Computed values

According to ωB97M-V/SMD//B3LYP-D4, the reaction of the HF2⁻ anion with Si(OSiH3)2F–OSiH3 (model compound for SiO2) that cleaves the Si–O linkage in water (3 further explicit waters, etchant at 1 mol/L, associative path) (remark: this method missed its lab check; B3LYP-D4 and ωB97M-V disagree, so the saddle may be misplaced) has a gas-phase electronic contribution to ΔG‡ at 25 °C of -47.7 kJ/mol, a solvation contribution to the Gibbs free energy of activation (implicit solvent, 25 °C) of 19.3 kJ/mol, a ΔZPE term of the free-energy barrier ΔG‡ at 25 °C of 9.2 kJ/mol, a thermal enthalpy term ΔH‡_therm of the Gibbs energy of activation at 25 °C of -4.4 kJ/mol and an entropy term (-TΔS) of the free energy barrier at 25 °C of 68.1 kJ/mol. At the PBE0-D3(BJ) level, the gas-phase reaction LaCl3(py) → LaCl3 + pyridine (py: pyridine) shows a reactant La-N distance to the leaving group of 2.583 angstrom, a total Wiberg-Mayer bond order to the leaving ligand of 0.40, a k_rel (relaxed force constant) of the bond undergoing dissociation of 78 N/m, a q_Bader(LG), reactant (LG = leaving group) of 0.09 e and a bond snapping energy (electronic, unrelaxed fragments) of 140 kJ/mol. According to PBEsol, O vacancy (V_O) in an MIM stack of amorphous SiO2 with TaN(001) electrodes, 4.0 more O atoms/nm² (2.2 Å from the electrode's outer plane at interface 1, at a site bonded to 1 Si + 1 Ta, 8.0×10¹³ per cm²) (remark: one site in one model) has a Bader electron transfer from the defect to the electrode of 0.28. According to PBEsol on HSE06 geometries, the mean line of the regular Si atoms inside the 4H-SiC in a stack of SiO2 on the polar faces of 4H-SiC (remark: one small model of the interface; the frozen core made Si's shifts 12% too large in test molecules) has a site-to-site standard deviation of the initial-state Si 2p binding energy shift of 0.14 eV. At the RPBE//rev-vdW-DF2 level, the reaction MoCp(CO)2(NO)* + O* → MoCp(CO)(NO)* + CO2* on Mo(111) (remark: this method puts whole depositions too far uphill) shows a reaction energy E_rxn, non-interacting separate adsorbates of -0.34 eV. At the r2SCAN level, migration of the hydrogen interstitial in 4H-carborundum (path: the lowest for long-range travel within one plane, charge -1) (remark: a rival form or path lies close; it may have changed its form; not checked against measurements) shows a minimum hopping barrier among orientations at ε = +1% under uniaxial stress σ ∥ [100] of 2.445 eV. At the B3LYP-D4/C-PCM level, the first intermediate in the aqueous cleavage of the Si-N bond of Si(OSiH3)(NH2)2-NHSiH3 (a cluster model of silicon oxynitride) by acid hydrolysis with H3O⁺ (3 further explicit waters, etchant at 1 mol/L, associative path; at this point: adduct) shows an interatomic distance r(Si-N) for the bond to the departing group of 1.724 angstrom. According to r2SCAN-D4//ωB97X-D3(BJ), gaseous CoBr (name: cobalt monobromide) (remark: not checked against measurements; an electronic state is unsure) has an AIE of 8.48 eV. At the ωB97M-V//ωB97X-D3(BJ) level, the gas-phase dissociation TiCpH2⁻ → TiH2⁻ + Cp (remark: not checked against measurements; a ground state's spin is unsure) shows an energy change on dissociation at 0 K of 4.49 eV. According to transition-state theory on optB88-vdW//r2SCAN+rVV10, bis(ethylcyclopentadienyl)ruthenium adsorbed on a full inhibitor layer of bis(dimethylamino)dimethylsilane (bound by SiMe2(NMe2)2 + H* → SiC4H12N* + C2H7N; 2.0 per nm²), less one molecule per cell, on β-Si3N4(0001) with 6.0 OH/nm² and 6.0 NH/nm² (1.50 nm² cell, gas at 10 Pa) (remark: not checked against measurements; the slab has a lower form; with estimated vibrations) has a log10 θ_eq of the intact molecule at 250 °C, neglecting reactions of -1.5. According to harmonic transition-state theory on rev-vdW-DF2, the reaction Ir(MeCp)(cod)* → Ir(MeCp)* + cod* on Ir(211) (cod: 1,5-cyclooctadiene) (remark: this method missed its lab check on barriers; DFT didn't follow the whole path; an earlier saddle may be higher) has a log10 of the forward rate coefficient in s⁻¹ at 200 °C of 5.6, a log10 of the forward rate coefficient in s⁻¹ at 300 °C of 7.0, a log10 of the forward rate coefficient in s⁻¹ at 400 °C of 8.0, a lg(k_rev/s⁻¹) at 300 °C, site-normalised, unit coverages of -6.5 and a log10 γ at 300 °C, γ = reaction probability per gas-surface collision of 0.0. According to transition-state theory with Eckart tunneling on ωB97M-V//ωB97X-D3(BJ), the gas-phase oxygen transfer Ir(acac)(CO) + N2O → IrO(acac)(CO) + N2 (acac: acetylacetonate) (remark: this method missed its lab check on rates; needs a change of spin, so may be far slower; strong spin-orbit coupling is left out) has a log10 of the per-collision reaction probability for the singlet pathway at 100 °C in the high-pressure limit of -6.9, a log10 of the per-collision reaction probability for the singlet pathway at 200 °C in the high-pressure limit of -6.4, a log10 of the per-collision reaction probability for the singlet pathway at 300 °C in the high-pressure limit of -6.1 and a log10 of the per-collision reaction probability for the singlet pathway at 400 °C in the high-pressure limit of -5.9. According to a collision-limit estimate on ωB97M(2)//PBE0-D3(BJ), the gas-phase reaction As(OiPr)3 → As(OiPr)2 + OiPr (remark: not checked against measurements) has a common logarithm of an upper bound on the high-pressure-limit rate constant in s⁻¹ at 200 °C of -17.3, a common logarithm of an upper bound on the high-pressure-limit rate constant in s⁻¹ at 300 °C of -10.7 and a common logarithm of an upper bound on the high-pressure-limit rate constant in s⁻¹ at 400 °C of -6.1. According to r2SCAN, nitrogen incorporated in place of oxygen in an amorphous In-Zn-O network (In-to-Zn ratio of 1 to 3) (at an O site originally bonded to Zn at 1.92 Å, Zn at 2.15 Å, In at 2.17 Å, In at 2.43 Å) (remark: a learned potential made the glass; not checked against measurements, and a related check on crystals missed; the RPA puts such levels lower in energy; one site in one model; includes a lasting rearrangement of the glass) has a transition level ε(+/-) measured down from the CBM of 0.59 eV. According to r2SCAN, polar orthorhombic (Pca21) ZrO2 with Si on 3.12% of the cation sites and uncompensated vacancies on 3.12% of the O sites (stress-free, one quasi-random Zr31SiO62 cell, single domain, axis 1 the long one and 3 along the polarization as counted from fluorite) (remark: not checked against measurements) has a C11 of 333 GPa, a C22 of 365 GPa, a C33 of 349 GPa, a C23 of 124 GPa, a C13 of 101 GPa and a C12 of 131 GPa. According to transition-state theory on optB88-vdW//r2SCAN+rVV10, the reaction HfI4 → HfI3* + I* on bare Cu(111) surface (0.88 nm² cell, gas at 10 Pa) (remark: r2SCAN+rVV10 missed its lab check on sticking probabilities; the product can fall back, so it assumes a further step that takes 1 s) has a log10 of the site-normalized net reaction rate in s⁻¹ at 150 °C, with competing channels neglected of 0.8, a log10 of the site-normalized net reaction rate in s⁻¹ at 250 °C, with competing channels neglected of 0.7, a log10 of the site-normalized net reaction rate in s⁻¹ at 350 °C, with competing channels neglected of 0.6 and a log10 of the site-normalized net reaction rate in s⁻¹ at 450 °C, with competing channels neglected of 0.4. At the LAK on r2SCAN geometries level, a Zn atom (bonded to 5 O; 3.78 Å from the defect) at interstitial H (charge +1; as a hydroxyl; nearest metals Ga at 2.3 Å, Zn at 2.5 Å, In at 2.6 Å, In at 2.9 Å and Ga at 2.9 Å) in amorphous In-Ga-Zn oxide (In:Ga:Zn = 1:3:6) (remark: such values missed their lab check; a learned potential made the glass) shows a C_Q(⁶⁷Zn) of 14.7 MHz. According to r2SCAN+rVV10, MoO2Cl2 adsorbed on a full inhibitor layer of acetylacetone (enol) (bound by Hacac + OH* → C5H7O2* + H2O; 3.6 per nm²), less one molecule per cell, on amorphous Al2O3 with 7.2×10¹⁴ OH/cm² (1.11 nm² cell) (remark: not checked against measurements; it binds more strongly between the inhibitors; one patch of a glass that a learned potential made; the slab has a lower form) has a molecular adsorption energy (negative if bound) of -0.39 eV. At the transition-state theory on rev-vdW-DF2//r2SCAN+rVV10 level, the reaction O-[C6H11]* + Ru(EtCp)2 → O-Ru(EtCp)* + [C6H11]EtCp (Ru(EtCp)2 = bis(ethylcyclopentadienyl)ruthenium) at a full inhibitor layer of 3-hexyne (bound by hexyne + H* → C6H11*; 2.5 per nm²), less one molecule per cell, on amorphous HfO2 with 6.7×10¹⁴ OH/cm² (1.19 nm² cell, gas at 10 Pa) (remark: not checked against measurements; crowded by its periodic images; one patch of a glass that a learned potential made; with estimated vibrations) shows a log10 of the site-normalized net reaction rate in s⁻¹ at 150 °C, with competing channels neglected of -31.2, a log10 of the site-normalized net reaction rate in s⁻¹ at 250 °C, with competing channels neglected of -25.6 and a log10 of the site-normalized net reaction rate in s⁻¹ at 350 °C, with competing channels neglected of -21.8. According to harmonic transition-state theory on r2SCAN+rVV10//rev-vdW-DF2, cyclo[CH2CH2CH2CHCH]* → cyclo[CH2CH2CHCHCH]* + H* on Ru(10-15) (remark: the same calculation in rev-vdW-DF2 missed its lab check on barriers) has a log10 of the forward rate coefficient in s⁻¹ at 200 °C of 12.3, a log10 of the forward rate coefficient in s⁻¹ at 300 °C of 12.5, a log10 of the forward rate coefficient in s⁻¹ at 400 °C of 12.6, a lg(k_rev/s⁻¹) at 300 °C, site-normalised, unit coverages of 6.8 and a log10 γ at 300 °C, γ = reaction probability per gas-surface collision of 0.0. According to r2SCAN+rVV10, adsorbed Ti cluster of size n = 4 on W(110) (lowest form found, unreacted with the surface) (remark: this method missed its lab check) has a binding energy per atom relative to isolated adatoms (positive = bound) of 0.16 eV, an energy to remove one atom from the cluster as an isolated adatom of 0.31 eV, an E_f/atom, referenced to the bulk metal of -0.43 eV, an energy released per atom on forming the adsorbed cluster from free gas-phase atoms (positive if exothermic) of 5.30 eV and an E_frag (2 + 2 atoms, fragments adsorbed) of 0.58 eV. At the PBE0-D3(BJ)//ωB97X-D3(BJ) level, the gas-phase dissociative ionization e⁻ + AlCl3(NMe3) → AlCl2(NMe3)⁺ + Cl + 2 e⁻ (remark: not checked against measurements) shows a 0 K thermochemical limit for the reaction of 11.14 eV. At the CCSD(T)//ωB97X-D3(BJ) level, the gas-phase dissociative electron attachment e⁻ + CF3CH=CF2 → CF2=CH + CF3⁻ (parent molecule: 1,1,3,3,3-pentafluoropropene) (remark: not checked against measurements) shows a 0 K thermochemical limit for the reaction of 3.01 eV. At the r2SCAN level, C at the coincidence interface of Rh(111) with Si-terminated 3C-SiC(111) (one solute atom per 0.75 nm², matched at 4:3 surface cells, rotated by 30°, SiC strained by 0.7% and 0.7%) (remark: not checked against measurements; an idealized interface, with no sites tried inside the SiC) shows a segregation energy at the most stable site, relative to an interstitial site in bulk Rh (negative = favorable segregation) of -0.39 eV. According to RPBE ΔSCF on r2SCAN+rVV10 geometries, a surface Ti atom (bonded to 5 N, and to Ru of the adsorbate; 0.1 Å above the adsorbate-free surface's top heavy atom) beside the adsorbed product of the step Ru(dmbd)(CO)3 → Ru(dmbd)(CO)2* + CO* (dmbd = 2,3-dimethylbutadiene) on bare TiN(100) (coverage 0.86 per nm²) (remark: its lab check passed, but had no case like this; its calibration, in a metal, may not carry over; the product may have lower forms) has a Ti 2p3/2 core-electron binding energy (CEBE) from E_F on a scale anchored to one measured line of 455.08 eV. According to transition-state theory on optB88-vdW//r2SCAN+rVV10, the reaction O-H* + HfCp2Cl2 → O-Hf(C5H5)2Cl* + HCl (HfCp2Cl2 = dichlorobis(cyclopentadienyl)hafnium) at a full inhibitor layer of bis(dimethylamino)dimethylsilane (bound by SiMe2(NMe2)2 + H* → SiC4H12N* + C2H7N; 2.1 per nm²) on amorphous SiO2 with 4.1 OH per nm² (1.45 nm² cell, gas at 10 Pa) (remark: not checked against measurements; an unconfirmed saddle; one patch of a glass that a learned potential made; the slab has a lower form; with estimated vibrations) has a log10 of the site-normalized net reaction rate in s⁻¹ at 150 °C, with competing channels neglected of -11.2, a log10 of the site-normalized net reaction rate in s⁻¹ at 250 °C, with competing channels neglected of -9.7 and a log10 of the site-normalized net reaction rate in s⁻¹ at 350 °C, with competing channels neglected of -8.6. At the r2SCAN+rVV10//rev-vdW-DF2 level, the reaction Rh(acac)(CO)2* → Rh(CO)2* + acac* on Rh(111) precovered with 10.2 Si per nm² (1.57 nm² cell, acac: acetylacetonate) (remark: the same calculation in rev-vdW-DF2 missed its lab check on clean surfaces' barriers; the slab's lower magnetic state isn't used) shows an activation energy (E_a) relative to the adsorbed reactant state of 0.37 eV and an apparent activation barrier, referenced to the gas-phase reactant of -3.32 eV. At the r2SCAN level, an O atom (bonded to 3 In and 1 Zn; 2.61 Å from the defect) at an O vacancy holding two H (charge 0; as two H on metals; the missing O was bonded to 4 In and 1 Zn; nearest metals Zn at 1.7 Å, In at 2.4 Å, In at 2.6 Å, In at 2.7 Å and In at 2.7 Å) in amorphous ternary oxide containing indium and zinc in a mole ratio of 5 to 1 (remark: not checked against measurements; a learned potential made the glass; with the core hole its sign may differ) shows an initial-state O 1s core-level shift (CLS) from the mean O binding energy in the defect-free film of -0.25 eV and an initial-state O 1s core-level binding energy shift relative to the same atom in the defect-free structure of 0.09 eV. According to r2SCAN, an In atom (bonded to 5 O; 2.07 Å from the defect) at an O vacancy holding one H (charge +1; as H on metal; the missing O was bonded to 3 In and 1 Zn; nearest metals Zn at 1.6 Å, In at 2.1 Å, In at 2.6 Å, Zn at 3.0 Å and In at 3.0 Å) in amorphous In-Ga-Zn oxide (In:Ga:Zn = 5:1:3) (remark: not checked against measurements; a learned potential made the glass; without the cell's charged background, about 0.2 eV higher per unit of positive charge; with the core hole its sign may differ) has an initial-state In 1s core-level shift (CLS) from the mean In binding energy in the defect-free film of 0.09 eV and an initial-state In 1s core-level binding energy shift relative to the same atom in the defect-free structure of 0.21 eV. At the rev-vdW-DF2 level, AlF2 on Al-terminated Al3Ta(110) shows a Bader charge on the adsorbate (net) of -0.43 e, a work-function difference between the surface with and without the adsorbate, one adsorbate per 1.4 nm² of 0.37 eV and a largest harmonic frequency of the adsorbed species of 792 cm-1. At the r2SCAN+rVV10 + harmonic transition-state theory on rescaled rev-vdW-DF2 geometries and vibrations level, inward diffusion of O at the ferromagnetic Co(0001) surface (2.1 O atoms/nm², from its most stable site up to 2.15 Å deep to that 2.15 to 4.3 Å deep) shows a lg(k/s⁻¹) at 200 °C of -5.3, a lg(k/s⁻¹) at 300 °C of -2.2 and a lg(k/s⁻¹) at 400 °C of 0.1. According to DD-r2SCAN, migration of the tin interstitial in monoclinic zirconium(IV) oxide (path: the lowest for long-range travel along one line, charge +4) (remark: not checked against measurements) has a barrier height for migration of 2.41 eV, a volume of migration, defined as +∂E_m/∂p of 6.9 Å3, a dE_m/dε for in-plane biaxial strain, (001) plane (ε > 0 in tension) of -74 meV/% and a strain derivative of the migration barrier for uniaxial stress along [100] (tensile strain positive) of -81 meV/%.